Computed values

Q: What does GGA-PBEsol give for wurtzite InN (P63mc) (+3% biaxial strain in the (0001) plane, other dimensions held)?
A: The E$_{strained}$ − E$_{unstrained}$ is 25.29 meV per atom and the ⟨σ$_∥$⟩ (tension positive) is 8.385 GPa.

Q: What does GGA-PBEsol give for Al1 P3 Y2 (P-6m2, No. 187)?
A: The volume per atom is 20 Å³ per atom.